Simulation summary

near-interfacial O_i defect in an a-HfO2/a-In2O3 stack, d = 0.3 Å from interface 2 into a-HfO2, first shell: 1 Hf / 2 O (charge +2), 3 Hf (charge -2); r²SCAN (remark: one site in one model; shallow levels aren't counted; includes a wider rearrangement of the stack; its depth differs with its charge); equilibrium charge state for E_F = E_VBM of a-In2O3 0.00 e; q(E_F = E_CBM), a-In2O3 -2 e